First-principles data

At the RPBE ΔSCF on r²SCAN+rVV10 geometries level, a C atom (bonded to H and 2 C, and to Ir of the surface; one of 4 alike) of intact adsorbed aniline on Ir(111)-(2×2)-O (θ = 1/4, fcc sites) (adsorbed at a surface density of 0.98 × 10¹⁴ per cm²) (remark: not checked against measurements; a bond of the surface opens) shows a core-level C 1s binding-energy shift (relative to C bonded to H and 2 C in gaseous aniline, a mean over 4 such atoms, after adding the adsorbate-free surface's work function) of 0.07 eV.
At the HSE06 ΔSCF on r²SCAN+rVV10 geometries level, a C atom (bonded to 3 H and N; one of 10 alike) of intact adsorbed Ta(NMe2)5 on HfO2(-111) (monoclinic, hydroxylated, 2.3 terminal OH nm⁻² + 2.3 bridging OH nm⁻²) (adsorbed at a surface density of 0.76 × 10¹⁴ per cm²) (remark: not checked against measurements; at best metastable, as a reacted form is lower) shows a core-level C 1s binding-energy shift (relative to C bonded to 3 H and N in gaseous Ta(NMe2)5) of -0.42 eV.
At the r²SCAN ΔSCF level, the C-La pair (C_{O}–La_{Zr}) in monoclinic ZrO2 (P21/c) (charge -1, on the O site with 4 Zr at 2.15 to 2.27 Å, atom: C with 1 O at 1.54 Å, 3 Zr at 2.10 to 2.37 Å and 1 La at 2.48 Å, part of the defect) (remark: such values missed their lab check; less sure, as charge may have moved towards the hole) shows a core-level C 1s binding-energy shift (relative to interstitial C at charge +4) of -9.58 eV and a final-state (screening) part of the C 1s shift (relative to interstitial C at charge +4) of -1.33 eV.
According to r²SCAN ΔSCF on r²SCAN+rVV10 geometries, a C atom (in C2H3O2; bonded to 3 H and C) of the adsorbed product of the step OH* + AcOH → OAc* + H2O on hydroxylated (001) face of anatase-phase TiO2 bearing 4.7 terminal OH groups per square nanometer (adsorbed at a surface density of 0.78 × 10¹⁴ per cm²) (remark: not checked against measurements; the real surface's full reconstruction is left out; the product may have lower forms) has a core-level C 1s binding-energy shift (relative to C bonded to 3 H and C in gaseous AcOH) of -1.08 eV, an initial-state part of the C 1s shift (relative to C bonded to 3 H and C in gaseous AcOH) of 0.31 eV and a final-state (screening) part of the C 1s shift (relative to C bonded to 3 H and C in gaseous AcOH) of -1.39 eV.
At the r²SCAN ΔSCF on r²SCAN+rVV10 geometries level, a C atom (in C4H10AlO; bonded to H, O and 2 C) of the adsorbed product of the step N-H* + AlMe2(OiPr) → N-AlMe(OiPr)* + CH4 on TiN(111) slab capped by a complete layer of NH in place of the next N plane (adsorbed at a surface density of 1.08 × 10¹⁴ per cm²) (remark: not checked against measurements; an idealized termination; the product may have lower forms; the hole is probably overscreened in this small cell) shows a core-level C 1s binding-energy shift (relative to C bonded to H, O and 2 C in gaseous AlMe2(OiPr), after adding the adsorbate-free surface's work function) of -1.98 eV and a final-state (screening) part of the C 1s shift (relative to C bonded to H, O and 2 C in gaseous AlMe2(OiPr), after adding the adsorbate-free surface's work function) of -1.04 eV.
According to RPBE ΔSCF on r²SCAN+rVV10 geometries, a C atom (bonded to H, 2 C and Ru, and to Ni of the surface) of intact adsorbed Ru(EtCp)2 on bare, unpassivated NiSi(010) (space group No. 62, Pnma setting, b shortest) (adsorbed at a surface density of 0.44 × 10¹⁴ per cm²) (remark: not checked against measurements; the thin slab distorts; the surface is metastable, as it has a lower form; partly dissociated, with a bond stretched by over 18%) has a core-level C 1s binding-energy shift (relative to C bonded to H, 2 C and Ru in gaseous Ru(EtCp)2, 1.43, 1.43 and 2.18 Å from its heavy neighbours, after adding the adsorbate-free surface's work function) of -0.66 eV.
According to r²SCAN ΔSCF on r²SCAN+rVV10 geometries, a C atom (bonded to H and 2 C; one of 2 alike) of intact adsorbed CoCp(CO)2 on clean Al(111) (adsorbed at a surface density of 0.91 × 10¹⁴ per cm²) (remark: not checked against measurements; partly dissociated, with a bond stretched by over 18%) has a core-level C 1s binding-energy shift (relative to C bonded to H, 2 C and Co in gaseous CoCp(CO)2, after adding the adsorbate-free surface's work function) of -3.02 eV, an initial-state part of the C 1s shift (relative to C bonded to H, 2 C and Co in gaseous CoCp(CO)2, after adding the adsorbate-free surface's work function) of -0.96 eV and a final-state (screening) part of the C 1s shift (relative to C bonded to H, 2 C and Co in gaseous CoCp(CO)2, after adding the adsorbate-free surface's work function) of -2.06 eV.
According to PBEsol ΔSCF on r²SCAN+rVV10 geometries, a C atom (bonded to 3 H and N; one of 8 alike) of intact adsorbed Hf(NMe2)4 on bare 4H-SiC(11-20) (coverage 0.93 per nm²) (remark: not checked against measurements; partly dissociated, with a bond stretched by over 18%) has a core-level C 1s binding-energy shift (relative to C bonded to 3 H and N in gaseous Hf(NMe2)4, a mean over 8 such atoms) of 0.55 eV.
According to RPBE ΔSCF on r²SCAN+rVV10 geometries, a C atom (bonded to 2 H, N and C; C-N 1.46 Å, C-C 1.53 Å; one of 2 alike) of intact adsorbed Hf(NEt2)4 on clean Mo(110) (adsorbed at a surface density of 0.65 × 10¹⁴ per cm²) (remark: not checked against measurements; the hole is probably overscreened in this small cell; a charge-transfer final state, so the main line may lie higher) has a core-level C 1s binding-energy shift (relative to C bonded to 2 H, N and C in gaseous Hf(NEt2)4, a mean over 8 such atoms, after adding the adsorbate-free surface's work function) of 0.03 eV.
At the PBEsol ΔSCF on r²SCAN+rVV10 geometries level, a C atom (bonded to 3 H and Si; one of 3 alike) of intact adsorbed SiMe3(OEt) on Al2O3 (amorphous, 7.2 surface OH per nm²) (adsorbed at a surface density of 0.90 × 10¹⁴ per cm²) (remark: not checked against measurements; one small patch, and a learned potential made the glass; the surface is metastable, as it has a lower form) shows a core-level C 1s binding-energy shift (relative to C bonded to 3 H and Si in gaseous SiMe3(OEt)) of -0.03 eV.
At the PBEsol ΔSCF on r²SCAN+rVV10 geometries level, a C atom (bonded to O and S, and to Si and Ti of the surface) of intact adsorbed COS on clean (001)-oriented C54 TiSi2 surface (adsorbed at a surface density of 0.64 × 10¹⁴ per cm²) (remark: not checked against measurements; the thin slab distorts; the surface is metastable, as it has a lower form; partly dissociated, with a bond stretched by over 18%) shows a core-level C 1s binding-energy shift (relative to C bonded to O and S in gaseous COS, after adding the adsorbate-free surface's work function) of -6.18 eV.
At the PBEsol ΔSCF on r²SCAN+rVV10 geometries level, a C atom (in a molecule with no bond to the surface; bonded to 2 H, N and C; one of 3 alike) of intact adsorbed NEt3 on bare Cu(111) (coverage 1.14 per nm²) (remark: not checked against measurements; a charge-transfer final state, so the main line may lie higher) shows a core-level C 1s binding-energy shift (relative to C bonded to 2 H, N and C in gaseous NEt3, after adding the adsorbate-free surface's work function) of -0.87 eV.
According to HSE06 ΔSCF on r²SCAN+rVV10 geometries, a C atom (bonded to H and 2 C, and to La of the surface; one of 2 alike) of intact adsorbed aniline on bare h-La2O3(0001) (adsorbed at a surface density of 0.83 × 10¹⁴ per cm²) (remark: not checked against measurements; a little less sure, as it converged slowly) has a core-level C 1s binding-energy shift (relative to C bonded to H and 2 C in gaseous aniline, C-C 1.39 Å, the higher in binding energy of 2 such) of -0.29 eV.
According to PBEsol ΔSCF on r²SCAN+rVV10 geometries, a C atom (in a molecule with no bond to the surface; bonded to 3 H and C; C-C 1.54 Å; one of 5 alike) of intact adsorbed 2,2,6,6-tetramethyl-3,5-heptanedione (enol) on α-cristobalite SiO2(101) surface with 2.4 OSi(CH3)3 and 2.4 OH groups per nm² (adsorbed at a surface density of 0.61 × 10¹⁴ per cm²) (remark: not checked against measurements; one of several forms of this termination) has a core-level C 1s binding-energy shift (relative to C bonded to 3 H and C in gaseous Hthd, a weighted mean over 6 such atoms) of -0.27 eV.
According to r²SCAN ΔSCF on r²SCAN+rVV10 geometries, a C atom (in C3H7O; bonded to H, O and 2 C) of reacted iPrOH (split into C3H7O (on Ta) and H (on Ta)) on clean Ta(110) (adsorbed at a surface density of 0.81 × 10¹⁴ per cm²) (remark: not checked against measurements; other products may be lower) has a core-level C 1s binding-energy shift (relative to C bonded to H, O and 2 C in gaseous iPrOH, after adding the adsorbate-free surface's work function) of -0.94 eV, an initial-state part of the C 1s shift (relative to C bonded to H, O and 2 C in gaseous iPrOH, after adding the adsorbate-free surface's work function) of 1.73 eV and a final-state (screening) part of the C 1s shift (relative to C bonded to H, O and 2 C in gaseous iPrOH, after adding the adsorbate-free surface's work function) of -2.67 eV.
At the HSE06 ΔSCF on r²SCAN+rVV10 geometries level, a C atom (in a molecule with no bond to the surface; bonded to H, 2 C and Hf; one of 10 alike) of intact adsorbed HfCp2Cl2 on (0001)-oriented β-Si3N4 with surface concentrations of 6.0 × 10¹⁴ NH2/cm² and 6.0 × 10¹⁴ NH/cm² (adsorbed at a surface density of 0.67 × 10¹⁴ per cm²) (remark: not checked against measurements) shows a core-level C 1s binding-energy shift (relative to C bonded to H, 2 C and Hf in gaseous HfCp2Cl2) of -1.41 eV.
According to r²SCAN ΔSCF, C on P's site next to P on In's site in zinc-blende InP (F-43m) (charge -1, atom: C with 1 P at 1.73 Å and 3 In at 2.32 Å, part of the defect) (remark: such values missed their lab check; one k-point can split like atoms by about 0.3 eV) has a core-level C 1s binding-energy shift (relative to C on P's site at charge -1) of 0.44 eV, an initial-state part of the C 1s shift (relative to C on P's site at charge -1) of 0.30 eV and a final-state (screening) part of the C 1s shift (relative to C on P's site at charge -1) of 0.14 eV.
At the PBEsol ΔSCF on r²SCAN+rVV10 geometries level, a C atom (in C12H13Ru; bonded to H and 2 C, and to Ru of the surface; one of 2 alike) of reacted (benzene)(1,3-cyclohexadiene)ruthenium (split into C12H13Ru (on Al and Ru) and H (on Ru)) on bare RuAl(110) (coverage 1.00 per nm²) (remark: not checked against measurements; other products may be lower) shows a core-level C 1s binding-energy shift (relative to C bonded to H, 2 C and Ru in gaseous Ru(C6H6)(chd), a mean over 6 such atoms, after adding the adsorbate-free surface's work function) of -1.26 eV.
According to HSE06 ΔSCF on r²SCAN+rVV10 geometries, a C atom (bonded to 3 H and Pt; C-Pt 2.03 Å) of intact adsorbed Pt(MeCp)Me3 on bare GaAs(110) (coverage 0.74 per nm²) (remark: not checked against measurements; partly dissociated, with a bond stretched by over 18%; less sure, as electrons probably drifted into a level that the hole pulls down) has a core-level C 1s binding-energy shift (relative to C bonded to 3 H and Pt in gaseous Pt(MeCp)Me3) of 0.33 eV.
According to PBEsol ΔSCF on r²SCAN+rVV10 geometries, a C atom (in C6H14N; bonded to H, N and 2 C; one of 2 alike) of the adsorbed product of the step SiH3(NiPr2) → SiH3* + NiPr2* on bare AlN(10-10) (coverage 1.08 per nm²) (remark: not checked against measurements; the product may have lower forms) has a core-level C 1s binding-energy shift (relative to C bonded to H, N and 2 C in gaseous SiH3(NiPr2)) of -0.72 eV.
At the PBEsol ΔSCF on HSE06 geometries level, a C atom (bonded to 1 P at 1.92 Å and 3 Si at 1.92 to 1.95 Å; bonded to the added P; 1.2 Å into the 4H-SiC from the interface at the Si face (0001) of 4H-SiC) at a Si dangling bond (backed by three C) with P in place of the Si (charge 0; 0.5 Å into the 4H-SiC from the interface at the Si face (0001) of 4H-SiC) in a stack of SiO2 on 4H-SiC(0001) and (000-1) (model 3) (remark: atoms' shifts narrowly missed their lab check; one small model of the interface) shows a core-level C 1s binding-energy shift (relative to the same atom without the defect) of 0.29 eV, an initial-state part of the C 1s shift (relative to the same atom without the defect) of 0.42 eV and a final-state (screening) part of the C 1s shift (relative to the same atom without the defect) of -0.13 eV.
According to PBEsol ΔSCF on r²SCAN+rVV10 geometries, a C atom (bonded to H and 2 C, and to 3 W of the surface) of intact adsorbed Ru(EtCp)2 on clean W(110) (adsorbed at a surface density of 0.88 × 10¹⁴ per cm²) (remark: not checked against measurements; partly dissociated, with a bond stretched by over 18%) has a core-level C 1s binding-energy shift (relative to C bonded to H, 2 C and Ru in gaseous Ru(EtCp)2, 1.43, 1.43 and 2.18 Å from its heavy neighbours, after adding the adsorbate-free surface's work function) of -0.33 eV.
According to r²SCAN ΔSCF on r²SCAN+rVV10 geometries, a C atom (bonded to H, 2 C and Co, and to Rh of the surface) of intact adsorbed CoCp2 on clean Rh(111) (adsorbed at a surface density of 1.01 × 10¹⁴ per cm²) (remark: not checked against measurements; partly dissociated, with a bond stretched by over 18%; includes a rearrangement of the slab) has a core-level C 1s binding-energy shift (relative to C bonded to 4 H in gaseous CH4, after adding the adsorbate-free surface's work function) of -1.34 eV, an initial-state part of the C 1s shift (relative to C bonded to 4 H in gaseous CH4, after adding the adsorbate-free surface's work function) of 2.89 eV and a final-state (screening) part of the C 1s shift (relative to C bonded to 4 H in gaseous CH4, after adding the adsorbate-free surface's work function) of -4.23 eV.
According to PBEsol ΔSCF on r²SCAN+rVV10 geometries, a C atom (in CH3; bonded to 3 H, and to Pt of the surface) of the adsorbed product of the step InMe3 → InMe2* + Me* on clean Pt(111) (adsorbed at a surface density of 0.94 × 10¹⁴ per cm²) (remark: not checked against measurements; the program warned about the relaxation's electronic state; the product may have lower forms) has a core-level C 1s binding-energy shift (relative to C bonded to 3 H and In in gaseous InMe3, after adding the adsorbate-free surface's work function) of -0.57 eV.